DFT results

NbCoPtAl (space group F222) was studied in DFT (r2SCAN), where its net magnetic moment μ equals 0.3 Bohr magnetons per atom.